Calculated properties

## monoclinic HfO2 in P21/c, interstitial Ru, net spin 1 μB at charge +1 and 0 μB at charge 0
r2SCAN meta-GGA results
configuration-coordinate difference ΔQ between the q = +1 and q = 0 equilibrium geometries: 3.10 amu^½ Å
largest shift in atomic position between the relaxed +1 and 0 charge states: 0.16 Å